Calculated properties

With DFT-HSE06, we obtain for an iridium interstitial defect in baddeleyite-type HfO2 (net spin 1 μB at charge +2 and 0 μB at charge +1) (remark: such energies were too low in their lab check) a vertical emission energy if radiative (electron capture at charge +2) of 2.40 eV and a vertical photoionization energy (electron release from charge +1) of 4.31 eV.